DFT results

## SiHI2 adsorbate on RuSi(110) in the CsCl structure, terminated by both Ru and Si, carrying 12.3 preadsorbed F per nm², supercell area of 0.97 nm²
rev-vdW-DF2 results
remark: the surface itself rearranges; the layer rearranges into a lower form than its reference; the layer has a lower arrangement that the search missed; may include a further rebuilding of the surface
net adsorbate charge (Bader partitioning of the electron density): 0.42 e
adsorption-induced work function change: -1.00 eV
upper end of the adsorbate's harmonic vibrational spectrum: 1530 cm⁻¹